First-principles data

Calculations on a Si atom (bonded to 4 O at 1.60 to 1.74 Å; 2.9 Å from the defect's centre; 0.3 Å into the amorphous SiO2 from the interface) at an O vacancy (charge 0; 1.3 Å into the amorphous SiO2 from the interface) in a stack of non-crystalline SiO2 on the (-201) plane of beta-phase Ga2O3 with HSE06 ΔSCF (remark: atoms' shifts narrowly missed their lab check; one small model of the interface; the frozen core made Si's shifts 12% too large in test molecules) yield a core-level shift (CLS) of Si 2p from its mean binding energy inside the pristine (defect-free) amorphous SiO2 of 0.33 eV.